{"formula": "Mg2NiGe", "sg": "No. 194", "xc": "r2SCAN", "E_form [eV/atom]": -0.26}
{"formula": "CrFeZn2", "sg": "P4mm", "xc": "r2SCAN", "E_form [eV/atom]": 0.07}